DFT results

formula, case, functional, remark, "reaction energy per molecule (from the uncoated surface and the gas, negative if favourable) [eV]", "reaction energy per area (from the uncoated surface and the gas, negative if favourable) [eV/nm²]", work function of the uncoated surface [eV]
unmodified gold (111), "ordered monolayer of the alkyne C12H5F17 (R-C≡CH → RCC* + ½ H2, R = 1H,1H,2H,2H-perfluorodecyl), 2.75 molecules per nm², 1 per cell", rev-vdW-DF2, not checked against measurements; without the herringbone reconstruction, -0.53, -1.5, 5.47